First-principles data

Q: What does HSE06 give for Mn4BeSn7 in Immm, no. 71 (middle pair) (remark: doubtful: it includes the strain energy of another functional's geometry)?
A: The pair interaction energy (negative = attractive) is -0.437 eV.

Q: What does PET-OMAD-S (machine-learned potential) give for Cs6Na2Pb7Sb in Cm (middle pair) (remark: doubtful: it relaxed to a cell whose proportions differ from the given one's by over 8%)?
A: The pair interaction energy (negative = attractive) is 0.069 eV.

Q: What does r2SCAN give for In4Al4S7I in P1 (close pair) (remark: doubtful: it includes the strain energy of another functional's geometry)?
A: The pair interaction energy (negative = attractive) is 0.442 eV.

Task: estimate the PET-MAD-S 1.6+D3(BJ) (machine-learned potential) result for Mg2Cd4Hg2AsTe7 in P1, no. 1 (two widely spaced dopants).
Answer: pair interaction energy (negative = attractive) 0.261 eV

Task: estimate the MACE-MPA-0 (machine-learned potential) result for Cd4Zn4SeO7 in R3m, no. 160 (two widely spaced dopants).
Answer: pair interaction energy (negative = attractive) -0.928 eV

Q: What does MACE-MPA-0 (machine-learned potential) give for Y2NiPd7P4 in C2 (middle pair)?
A: The pair interaction energy (negative = attractive) is 0.110 eV.

Q: What does HSE06+D3(BJ) give for Ga8BiSe7 in Aem2, no. 39 (two widely spaced dopants) (remark: doubtful: it includes the strain energy of another functional's geometry)?
A: The pair interaction energy (negative = attractive) is -0.017 eV.

Task: estimate the rVV10 result for Bi2CN17 in P1, no. 1 (middle pair) (remark: doubtful: the reference from which the result counts may be unsound).
Answer: pair interaction energy (negative = attractive) -0.881 eV

Q: What does vdW-DF-cx give for Cd5InHg2Zn4S12 in P3m1, no. 156 (two widely spaced dopants) (remark: doubtful: it includes the strain energy of another functional's geometry)?
A: The pair interaction energy (negative = attractive) is 0.042 eV.

Q: What does HISS give for Zn11CdS2Se10 in R3, no. 146 (two widely spaced dopants) (remark: doubtful: it includes the strain energy of another functional's geometry)?
A: The pair interaction energy (negative = attractive) is 0.049 eV.

Q: What does PBEsol give for Mn8Al7As in Fd-3m, no. 227 (two widely spaced dopants) (remark: doubtful)?
A: The pair interaction energy (negative = attractive) is 0.047 eV.

Q: What does HSEsol give for Mn4LiCo7Si4 in Immm, no. 71 (near pair) (remark: doubtful: it includes the strain energy of another functional's geometry)?
A: The pair interaction energy (negative = attractive) is -0.152 eV.

Q: What does rVV10 give for BiSb11Te12 in Pm (close pair)?
A: The pair interaction energy (negative = attractive) is 0.000 eV.

Q: What does PET-OMAD-S (machine-learned potential) give for InAg8Te6 in P1, no. 1 (near pair) (remark: doubtful: the cells may differ in a second way, such as a distortion that only some of them made, so their differences needn't come from the stated change)?
A: The pair interaction energy (negative = attractive) is -0.136 eV.

Q: What does PET-OMat-S (machine-learned potential) give for Fe4MnSi7 in I4/mmm, no. 139 (middle pair)?
A: The pair interaction energy (negative = attractive) is 0.633 eV.

Q: What does PET-MAD-S 1.6 (machine-learned potential) give for Ti3Sn6S6P2Se10 in Cm (middle pair) (remark: doubtful: it includes the strain energy of another functional's geometry)?
A: The pair interaction energy (negative = attractive) is 0.090 eV.